Relaxed structures from a DFT study of Ni(dmap) adsorbed on Ni/Si-terminated NiSi(111) precovered with 10.4 O per nm²

They can include metastable forms and reference structures, such as a clean host or a free molecule. Learned potentials proposed many of the starting structures, and made any amorphous part.

A slab (C5H12NNi43O13Si48), relaxed in rev-vdW-DF2 with the first 51 atoms held:
122
Lattice="12.2077 0 0 -3.6401 9.4845 0 0 0 27.5" pbc="T T F"
Si 10.925 0.632 6
Si 5.643 3.794 6
Si 0.36 6.955 6
Ni 10.224 2.833 6.214
Ni 4.942 5.995 6.214
Ni -0.341 9.156 6.214
Si 5.426 0.475 6.349
Si 0.144 3.637 6.349
Si 7.069 6.798 6.349
Si 1.746 1.488 6.425
Si 8.671 4.65 6.425
Si 3.389 7.811 6.425
Ni 3.874 2.291 6.56
Ni -1.409 5.453 6.56
Ni 5.516 8.614 6.56
Si 8.455 1.331 6.774
Si 3.172 4.492 6.774
Si -2.11 7.654 6.774
Ni 6.365 2.25 7.511
Ni 1.083 5.412 7.511
Ni 8.008 8.573 7.511
Ni -0.119 1.743 7.78
Ni 6.806 4.905 7.78
Ni 1.523 8.066 7.78
Si 9.998 2.662 8.517
Si 4.716 5.824 8.517
Si -0.567 8.985 8.517
Ni 2.372 1.702 8.731
Ni 9.297 4.863 8.731
Ni 4.015 8.025 8.731
Si 6.102 0.357 8.942
Si 4.499 2.505 8.866
Si 0.82 3.518 8.942
Si -0.783 5.667 8.866
Si 7.745 6.68 8.942
Si 6.142 8.828 8.866
Ni 8.229 1.16 9.077
Ni 2.947 4.321 9.077
Ni -2.336 7.483 9.077
Si 0.603 0.2 9.291
Si 7.528 3.361 9.291
Si 2.246 6.522 9.291
Ni 10.721 1.119 10.028
Ni 5.438 4.28 10.028
Ni 0.156 7.441 10.028
Ni 4.236 0.612 10.296
Ni -1.046 3.773 10.296
Ni 5.879 6.934 10.296
Si 2.147 1.531 11.033
Si 9.072 4.692 11.033
Si 3.789 7.854 11.033
Ni 1.446 3.713 11.154
Ni 8.376 6.871 11.175
Si 5.149 2.461 11.349
Si 6.848 8.684 11.293
Ni 6.706 0.579 11.36
Si 3.573 4.59 11.43
Si 0.013 5.448 11.366
Si 8.841 1.374 11.513
Si -1.724 7.551 11.515
Ni -3.201 9.447 11.513
Ni 7.316 3.234 11.622
Ni 2.107 6.338 11.576
Si -0.297 2.26 11.875
Si 6.683 5.5 11.901
Si 1.307 8.605 11.92
Ni 4.541 6.34 12.538
Ni -0.858 9.368 12.499
Ni 3.124 2.776 12.73
Ni 9.713 3.155 12.704
Ni -1.84 5.509 12.665
Ni 4.865 8.842 12.817
Ni 10.604 0.777 12.979
Ni 0.164 6.907 13.028
Ni 4.875 1.215 13.141
Ni 5.401 3.975 13.19
Ni 6.907 7.409 13.208
Si 1.143 2.617 13.731
Si 6.796 0.45 13.841
Si 7.709 3.368 13.872
Si 2.329 6.628 13.894
O 8.088 9.026 14.091
Si -2.494 9.09 14.108
Ni 1.107 8.647 14.269
Si 3.611 3.982 14.533
Si 6.369 5.587 14.527
Si -1.269 6.574 14.624
O 7.794 1.808 14.726
Si -1.384 3.871 14.706
Si 9.545 1.398 14.839
O 0.262 3.54 14.757
O 1.591 1.151 14.856
Si 3.408 1.373 14.86
O 2.705 5.317 14.917
Si 5.534 8.091 14.959
O 7.604 4.563 15.055
O -2.103 7.87 15.188
Ni 3.326 8.201 15.197
O -1.45 5.292 15.638
O 10.146 2.674 15.698
O 3.566 2.816 15.749
O 9.591 0.019 15.787
O 5.959 6.651 15.781
O 3.826 0.138 15.96
H 5.461 0.984 16.923
H 0.928 7.625 17.029
C 4.634 0.289 17.16
H 2.59 6.011 17.19
N 2.978 8.101 17.223
H 4.292 6.458 17.503
C 1.539 8.388 17.536
H 7.38 0.572 17.627
C 3.247 6.718 17.709
H 4.886 8.732 17.899
H 3.335 1.821 17.968
C 3.838 9.03 18.001
C 3.768 0.861 18.273
H 2.952 0.162 18.514
H 1.418 8.241 18.626
H 3.059 6.667 18.798
H 3.547 8.997 19.068
H 4.375 1.019 19.176

A slab (C5H12NNi43O13Si48), relaxed in rev-vdW-DF2 with the first 51 atoms held:
122
Lattice="12.2077 0 0 -3.6401 9.4845 0 0 0 27.5" pbc="T T F"
Si 10.925 0.632 6
Si 5.643 3.794 6
Si 0.36 6.955 6
Ni 10.224 2.833 6.214
Ni 4.942 5.995 6.214
Ni -0.341 9.156 6.214
Si 5.426 0.475 6.349
Si 0.144 3.637 6.349
Si 7.069 6.798 6.349
Si 1.746 1.488 6.425
Si 8.671 4.65 6.425
Si 3.389 7.811 6.425
Ni 3.874 2.291 6.56
Ni -1.409 5.453 6.56
Ni 5.516 8.614 6.56
Si 8.455 1.331 6.774
Si 3.172 4.492 6.774
Si -2.11 7.654 6.774
Ni 6.365 2.25 7.511
Ni 1.083 5.412 7.511
Ni 8.008 8.573 7.511
Ni -0.119 1.743 7.78
Ni 6.806 4.905 7.78
Ni 1.523 8.066 7.78
Si 9.998 2.662 8.517
Si 4.716 5.824 8.517
Si -0.567 8.985 8.517
Ni 2.372 1.702 8.731
Ni 9.297 4.863 8.731
Ni 4.015 8.025 8.731
Si 6.102 0.357 8.942
Si 4.499 2.505 8.866
Si 0.82 3.518 8.942
Si -0.783 5.667 8.866
Si 7.745 6.68 8.942
Si 6.142 8.828 8.866
Ni 8.229 1.16 9.077
Ni 2.947 4.321 9.077
Ni -2.336 7.483 9.077
Si 0.603 0.2 9.291
Si 7.528 3.361 9.291
Si 2.246 6.522 9.291
Ni 10.721 1.119 10.028
Ni 5.438 4.28 10.028
Ni 0.156 7.441 10.028
Ni 4.236 0.612 10.296
Ni -1.046 3.773 10.296
Ni 5.879 6.934 10.296
Si 2.147 1.531 11.033
Si 9.072 4.692 11.033
Si 3.789 7.854 11.033
Ni 1.446 3.713 11.154
Ni 8.376 6.871 11.175
Si 5.149 2.461 11.349
Si 6.848 8.684 11.293
Ni 6.706 0.579 11.36
Si 3.573 4.59 11.43
Si 0.013 5.448 11.366
Si 8.841 1.374 11.513
Si -1.724 7.551 11.515
Ni -3.202 9.447 11.513
Ni 7.316 3.234 11.621
Ni 2.107 6.338 11.577
Si -0.297 2.259 11.875
Si 6.683 5.5 11.901
Si 1.306 8.605 11.921
Ni 4.541 6.34 12.538
Ni -0.858 9.368 12.499
Ni 3.124 2.777 12.731
Ni 9.713 3.155 12.704
Ni -1.84 5.509 12.666
Ni 4.864 8.842 12.818
Ni 10.604 0.777 12.979
Ni 0.164 6.907 13.029
Ni 4.875 1.214 13.14
Ni 5.4 3.975 13.19
Ni 6.906 7.41 13.207
Si 1.142 2.618 13.731
Si 6.795 0.451 13.841
Si 7.709 3.368 13.872
Si 2.329 6.628 13.894
O 8.088 9.026 14.09
Si -2.494 9.09 14.108
Ni 1.106 8.647 14.27
Si 3.611 3.982 14.534
Si 6.368 5.587 14.527
Si -1.268 6.575 14.624
O 7.793 1.808 14.726
Si -1.384 3.872 14.706
Si 9.545 1.4 14.839
O 0.262 3.541 14.757
O 1.59 1.152 14.856
Si 3.407 1.374 14.859
O 2.706 5.318 14.918
Si 5.533 8.093 14.959
O 7.604 4.564 15.055
O -2.104 7.87 15.188
Ni 3.326 8.203 15.197
O -1.45 5.292 15.639
O 10.146 2.675 15.698
O 9.592 0.021 15.787
O 3.566 2.817 15.75
O 5.961 6.653 15.781
O 3.826 0.139 15.959
H 5.453 0.991 16.929
H 0.93 7.627 17.032
C 4.629 0.292 17.162
H 2.598 6.017 17.195
N 2.979 8.109 17.224
H 4.298 6.47 17.506
C 1.54 8.392 17.538
H 7.378 0.582 17.621
C 3.253 6.728 17.712
H 4.886 8.745 17.897
H 3.317 1.813 17.967
C 3.837 9.042 17.998
C 3.756 0.856 18.273
H 2.945 0.151 18.512
H 1.421 8.245 18.628
H 3.065 6.678 18.801
H 3.547 9.013 19.065
H 4.359 1.019 19.179

A slab (Ni42O12Si48), relaxed in rev-vdW-DF2 with the first 51 atoms held:
102
Lattice="12.2077 0 0 -3.6401 9.4845 0 0 0 27.5" pbc="T T F"
Si 10.925 0.632 6
Si 5.643 3.794 6
Si 0.36 6.955 6
Ni 10.224 2.833 6.214
Ni 4.942 5.995 6.214
Ni -0.341 9.156 6.214
Si 5.426 0.475 6.349
Si 0.144 3.637 6.349
Si 7.069 6.798 6.349
Si 1.746 1.488 6.425
Si 8.671 4.65 6.425
Si 3.389 7.811 6.425
Ni 3.874 2.291 6.56
Ni -1.409 5.453 6.56
Ni 5.516 8.614 6.56
Si 8.455 1.331 6.774
Si 3.172 4.492 6.774
Si -2.11 7.654 6.774
Ni 6.365 2.25 7.511
Ni 1.083 5.412 7.511
Ni 8.008 8.573 7.511
Ni -0.119 1.743 7.78
Ni 6.806 4.905 7.78
Ni 1.523 8.066 7.78
Si 9.998 2.662 8.517
Si 4.716 5.824 8.517
Si -0.567 8.985 8.517
Ni 2.372 1.702 8.731
Ni 9.297 4.863 8.731
Ni 4.015 8.025 8.731
Si 6.102 0.357 8.942
Si 4.499 2.505 8.866
Si 0.82 3.518 8.942
Si -0.783 5.667 8.866
Si 7.745 6.68 8.942
Si 6.142 8.828 8.866
Ni 8.229 1.16 9.077
Ni 2.947 4.321 9.077
Ni -2.336 7.483 9.077
Si 0.603 0.2 9.291
Si 7.528 3.361 9.291
Si 2.246 6.522 9.291
Ni 10.721 1.119 10.028
Ni 5.438 4.28 10.028
Ni 0.156 7.441 10.028
Ni 4.236 0.612 10.296
Ni -1.046 3.773 10.296
Ni 5.879 6.934 10.296
Si 2.147 1.531 11.033
Si 9.072 4.692 11.033
Si 3.789 7.854 11.033
Ni 1.425 3.71 11.17
Ni 8.392 6.875 11.158
Si 5.159 2.432 11.348
Si 6.853 8.693 11.305
Ni 6.726 0.569 11.353
Si 3.548 4.572 11.417
Si -0.008 5.46 11.409
Si 8.863 1.397 11.515
Si -1.718 7.582 11.523
Ni -3.204 9.453 11.521
Ni 7.315 3.234 11.627
Ni 2.087 6.343 11.585
Si -0.316 2.257 11.864
Si 6.692 5.509 11.897
Si 1.308 8.614 11.91
Ni 4.525 6.321 12.495
Ni -0.84 9.397 12.527
Ni 3.11 2.741 12.748
Ni 9.676 3.181 12.745
Ni -1.868 5.564 12.677
Ni 4.939 8.849 12.748
Ni 10.627 0.804 13.033
Ni 5.348 3.973 13.127
Ni 0.17 6.962 13.072
Ni 4.995 1.193 13.159
Ni 7.048 7.386 13.218
Si 1.105 2.607 13.743
Si 6.878 0.255 13.92
Si 7.619 3.345 13.907
Si 2.336 6.617 13.903
Si -2.499 9.097 14.149
O 8.079 9.019 14.168
Ni 1.306 8.629 14.344
Si 6.232 5.609 14.478
Si 3.63 3.986 14.565
Si 3.366 1.446 14.663
O 7.765 1.783 14.749
O 0.236 3.558 14.748
Si -1.419 3.852 14.733
Si -1.25 6.588 14.675
Si 5.589 8.142 14.777
O 1.549 1.16 14.885
Si 9.488 1.398 14.88
O 2.738 5.34 14.93
O 7.422 4.56 15.072
O -2.054 7.906 15.237
O -1.504 5.283 15.636
O 5.571 6.69 15.626
O 10.138 2.647 15.733
O 3.571 2.774 15.73
O 5.778 9.456 15.778
